Calculated properties

rutile TiO2 with 2 Ga for Ti and 1 O vacancy in 8 formula units, lowest arrangement found, (110) film clamped to the lattice of RuO2, space group P1, the ideal rutile cell's axes a ≤ b, single domain at 0 K and fixed strain by r²SCAN+rVV10 with PBEsol's Born charges and ε∞ (remark: this method missed its lab check; for one orientation of the dopants; the cell is polar, so this may be a frozen ferroelectric's response; r2SCAN+rVV10 missed a lab check of how strain shifts anatase's soft mode; undoped rutile TiO2 comes out much too soft) => field-induced polarization perpendicular to the film at 1 MV/cm, for the softer field polarity 10.35 μC cm⁻², energy-storage density W at 1 MV/cm normal to the film in the softer sense 5.95 J/cm³
cubic molybdenum (Im-3m), solute element Mn at the (110)-oriented free surface, surface: vicinal (5 4 -1), unreconstructed, step direction: [1-11], terrace width: 11.5 Å, line density: 1 Mn per 8.1 Å of step, site: step foot, top layer, substituting Mo by r²SCAN+rVV10 on rescaled PBEsol geometries (remark: relaxed with another moment than this method's) => local magnetic moment on Mn 3.3 μ_B
4H-carborundum, Si vacancy paired with a F interstitial defect, 4H polytype, charge -2, spin 1/2, on the quasi-cubic site of Si, about Cs symmetry, nucleus: F with 1 C at 1.42 Å, part of the defect, 2.37 Å from the atom with the most spin by DFT-HSE06 (remark: in a test radical the isotropic part was over 25% off the all-electron value) => ¹⁹F isotropic hyperfine interaction A_iso 129 MHz, anisotropic ¹⁹F hyperfine constant b (A∥ = a + 2b) 60.8 MHz
hydroxylated m-ZrO2(-111) with 4.5 bridging OH/nm², bis(ethylcyclopentadienyl)ruthenium adsorbed, 1.33 nm² periodic slab, gas held at 10 Pa by transition-state theory on rev-vdW-DF2//r²SCAN+rVV10 (remark: not checked against measurements) => log10 θ_eq of the intact molecule at 250 °C, neglecting reactions -6.3
unsupported 8-cation-layer slab model of the (01-12) surface of α-Ga2O3 (corundum, R-3c), indices for (a, b, c) = (5.0, 5.0, 13.4) Å, 3 H2O(ads) per 27 Å² on each side by r²SCAN+rVV10 (remark: not checked against measurements) => mean cation–anion bond length in cation layer 1 (numbered from the surface, average of the two faces) 1.976 angstrom, mean cation–anion bond length in cation layer 2 (numbered from the surface, average of the two faces) 1.981 angstrom, mean cation–anion bond length in cation layer 3 (numbered from the surface, average of the two faces) 1.984 angstrom, mean cation–anion bond length in cation layer 4 (numbered from the surface, average of the two faces) 1.983 angstrom
gas-phase reaction Ru(EtCp)2 + SiH(NH2)3 → RuH(EtCp) + Si(NH2)3(cyclo[C(CH2CH3)CHCHCHCH]), second reactant: a molecular model of a hydride on nitride; surface modeled: silicon nitride by ωB97X-D3(BJ) (remark: another of the model's groups binds in the highest saddle, which may lie too low) => entropy of activation at 298 K with respect to the free reactants (singlet channel, 1 bar standard state) -209.8 J/(mol K), zero-point energy of the singlet transition state relative to the separated reactants 6.9 kJ mol⁻¹
the gas-phase dissociation GaHMe2⁺ → GaMe2 + H⁺ by ωB97M-V//ωB97X-D3(BJ) (remark: not checked against measurements) => reaction energy for dissociation at 0 K 7.95 eV
a-SiO2 surface at a coverage of 4.1 OH/nm², band of the umbrella of CH3 bonded to N (mixed with the antisymmetric deformation of CH3 bonded to N; 4 modes per cell) at the reacting site before the step O-H* + O-Hf(NEtMe)3* → (O)2Hf(NEtMe)2* + HNEtMe (earlier: Hf(NEtMe)4 binds at O-H and loses NEtMe as HNEtMe), lateral cell size 1.5 nm² by r²SCAN+rVV10 (remark: such values missed their lab check in r2SCAN+rVV10; one small patch, and a learned potential made the glass) => harmonic frequency ω of the band's lowest-frequency mode 1440 cm⁻¹, harmonic vibrational frequency of the band's highest mode 1451 cm⁻¹
bare Ru(0001), reaction HfCp2Me2 → Hf(C5H5)Me2* + C5H5* (HfCp2Me2 = bis(cyclopentadienyl)dimethylhafnium), 1.01 nm² cell, gas at 10 Pa by transition-state theory on rev-vdW-DF2//r²SCAN+rVV10 (remark: this method missed its lab check on sticking probabilities; a higher saddle may lie on the way) => log10 of the rate constant of the reverse reaction in s⁻¹ at 250 °C -2.0, log10 of the reaction probability per surface collision at 250 °C 0.0
amorphous In-Ga-Zn oxide (In:Ga:Zn = 1:3:6), In atom (neighbours O at 2.08, 2.15, 2.17, 2.17 and 2.25 Å; nearest metal Zn at 3.04 Å; 5.01 Å from the defect) at an O vacancy (charge +1; the missing O was bonded to 1 In and 2 Zn; nearest metals In at 2.0 Å, Zn at 2.5 Å, Zn at 2.9 Å, Zn at 2.9 Å and Zn at 3.0 Å) by LAK on r²SCAN geometries (remark: a learned potential made the glass; it may ionize in a larger cell; this form is never the stable one in HSE06) => atomic s spin population ρ_s in the PAW sphere 0.008 electrons, p-orbital spin population in the atom's PAW sphere 0.006 electrons, atomic d spin population ρ_d within the PAW radius 0.001 electrons
HfO2(-111) (monoclinic, hydroxylated, 2.3 terminal OH nm⁻² + 2.3 bridging OH nm⁻²), O atom (in C5MoO5; bonded to C; O-C 1.15 Å) of the adsorbed product of the step Mo(CO)6 → Mo(CO)5* + CO, surface coverage 0.76 nm⁻² by r²SCAN on r²SCAN+rVV10 geometries (remark: the product may have lower forms) => ground-state Bader charge of O -1.15 e, net Bader charge of the core-ionized oxygen atom, core-hole charge included -0.68 e, adsorbate Bader electron gain in the core-hole state (overstates charge transfer) 0.15
bare, unpassivated (110) GaAs, O atom (bonded to H and C, and to Ga of the surface) of intact adsorbed MeOH, surface coverage 0.74 nm⁻² by PBEsol ΔSCF on r²SCAN+rVV10 geometries (remark: its lab check passed, but had no case like this) => O 1s core-level binding energy (CLBE, from the surface's pre-adsorption vacuum level, aligned to one measured peak) 538.52 eV
an isolated pair of neutral B and Ni atoms, lowest electronic state found, relative to the separate atoms by scalar-relativistic MP2 (remark: not checked against measurements; far from CCSD(T), as second order isn't enough) => two-body interaction energy at 1 Å separation 11.98 eV, two-body interaction energy at 1.1 Å separation 4.548 eV, two-body interaction energy at 1.3 Å separation -3.427 eV, two-body interaction energy at 1.4 Å separation -5.426 eV
extra Rh atom in amorphous hydrogenated SiC (SiC:H) containing 42% H, charge state q = -1, electron chemical potential at midgap, average over the cells' most stable sites by DFT-r2SCAN (remark: not checked against measurements; the glass is a bond-switching model) => solution energy referenced to bulk Rh 0.49 eV, solution energy relative to an isolated Rh atom -4.92 eV
interstitial N at the coincidence interface of Si-terminated NiSi2(111) with Ti-terminated TiN(111), one impurity atom per 0.88 nm², near-coincidence match of 7:12 surface cells, in-plane rotation 10.9°, misfit accommodated by straining TiN -2.8% and -2.8% by DFT-r2SCAN (remark: not checked against measurements; an idealized interface, with no sites tried inside the TiN; the conductor would break within itself first) => free-surface segregation energy (interstitial, bulk NiSi2 reference, solute on the NiSi2 fracture face, negative = binding) -0.71 eV
product complex of the gas-phase ligand exchange Ru(C2H5)Cp(CO)2 + BH3 → RuHCp(CO)2 + BH2CH2CH3, singlet spin state by PW6B95-D3(BJ)//ωB97X-D3(BJ) (remark: not checked against measurements) => enthalpy relative to the separated reactants at 298 K -112.5 kJ mol⁻¹
a 2-atom Cu cluster on Si(111), with one H on each top Si atom, unreacted with the surface by HSE06+D3(BJ)//r²SCAN+rVV10 (remark: the same calculation in r2SCAN+rVV10 missed its lab check; rests on an intact structure that is metastable against reacting with the surface) => energy of the heaped or upright form less the flat-lying form 0.21 eV
pre-reaction complex of the gas-phase ligand exchange ScCl3 + Al(CH3)3 → Sc(CH3)Cl2 + Al(CH3)2Cl, singlet spin state by ωB97X-D3(BJ) => Sc–Cl distance (bond broken in the reaction) 2.29 angstrom, Mayer bond order for the scandium–chlorine bond that undergoes cleavage in the reaction 1.05, Al–C distance (bond broken in the reaction) 1.99 angstrom, Mayer bond order for the aluminum–carbon bond that undergoes cleavage in the reaction 0.90, Sc–C separation for the bond created by the reaction 2.43 angstrom, Sc-C MBO (bond formed on reaction) 0.47
gaseous MgF, name: magnesium monofluoride by binary-encounter-Bethe (BEB) theory on Hartree-Fock orbitals with an ωB97M-V threshold (remark: not checked against measurements) => maximum of the total ionization cross section σ_ion(E) for electron collisions 3.82 Å², electron energy at which the ionization cross section peaks 64 eV
NH3-promoted aqueous-phase hydrolysis of the Si-O linkage in the Si(OH)3-OSi(OH)3 cluster representing SiO2, 1 M etchant, 3 more waters treated explicitly, associative channel by r²SCAN-D4/SMD//B3LYP-D4 (remark: this method missed its lab check) => Gibbs free energy barrier at 25 °C (largest rise from the reactants or any preceding minimum) 60.7 kJ mol⁻¹, log10(k_Eyring/s⁻¹) per bond at 25 °C with 1 mol/L etchant 2.2
H atom transfer from adsorbed N(CH3)2 to the Si-terminated C54-TiSi2(111) surface, leaving CH3NCH2* by harmonic transition-state theory on RPBE//rev-vdW-DF2 => log10 of the forward rate coefficient in s⁻¹ at 200 °C -0.4, log10 of the forward rate coefficient in s⁻¹ at 300 °C 1.9, log10 of the forward rate coefficient in s⁻¹ at 400 °C 3.6, log10 of the reverse rate coefficient in s⁻¹ per surface site at 300 °C, for unit coverages of the reacting species 4.0
breaking of the silicon-silicon bond in SiH2(OH)-SiF3 (a molecular model of silicon) by the OH⁻ ion in water, 1 M etchant, 3 more waters treated explicitly, associative channel by ωB97M-V/C-PCM//B3LYP-D4 (remark: this method missed its lab check) => Gibbs free energy barrier at 25 °C (largest rise from the reactants or any preceding minimum) 52.8 kJ mol⁻¹, log10(k_Eyring/s⁻¹) per bond at 25 °C with 1 mol/L etchant 3.6
gaseous Ta(NtBu)H3⁻, doublet, anion of: (tert-butylimido)trihydridotantalum by ωB97X-D3(BJ) => maximum H–Ta–N valence angle 114 °
bare Cu(111) surface relative to amorphous SiO2 with 4.1 OH nm⁻², initial uptake of tetraisopropoxohafnium after the inhibitor acetylacetone (enol) (100 Pa; a full layer wherever it stays), at 10 Pa precursor by transition-state theory on optB88-vdW//r²SCAN+rVV10 (no better than guessing on published processes) (remark: r2SCAN+rVV10 missed its lab check on sticking probabilities; first steps on ideal surfaces, not a film's selectivity; one patch of a glass that a learned potential made; the slab has a lower form; this approach missed its lab check on selectivity) => log10 uptake rate on Cu(111) minus log10 uptake rate on SiO2 at 150 °C 0.0